| Compound | Case | Method | Remark | Result |
|---|---|---|---|---|
| AlCl3 adsorbed on hydroxylated β-Ga2O3(010) with 5.8 terminal OH and 5.8 bridging OH per nm² | adsorbed as the whole molecule, 0.73 per square nanometre | r²SCAN+rVV10 | at best metastable, as a reacted form is lower in r2SCAN+rVV10 | shortest bond from adsorbate Cl to surface Ga 2.34 Å; shortest bond from adsorbate Al to surface O 1.88 Å; shortest H-bond distance r(H···Cl), surface O-H donor 2.13 Å; largest change in d(Al–Cl) from the free to the adsorbed molecule 0.277 Å |
| SiHCl3 adsorbed on bare amorphous InGaZnO4 | coverage 0.86 per nm², intact | r²SCAN+rVV10 | partly dissociated, with a bond stretched by over 18%; one small patch, and a learned potential made the glass; at best metastable, as a reacted form is lower in r2SCAN+rVV10 | shortest bond from adsorbate Cl to surface Ga 2.64 Å; shortest bond from adsorbate Si to surface O 1.65 Å; shortest bond from adsorbate H to surface Zn 1.62 Å; largest change in d(Si–H) from the free to the adsorbed molecule 0.294 Å; largest change in d(Si–Cl) from the free to the adsorbed molecule 0.177 Å |